DFT results

## NbFeO2F4 in Pc, no. 7
r²SCAN+U+rVV10 results
V/N: 12.9 A^3/atom

## CoZnSr2O4 in Pmc21, no. 26
r²SCAN+U results
V/N: 14.7 A^3/atom

## IrNbAlTe5 in P63mc, no. 186
r²SCAN+rVV10 results
V/N: 27.6 A^3/atom

## In2MgSrO5 in Cmcm, no. 63
r2SCAN meta-GGA results
V/N: 12.6 A^3/atom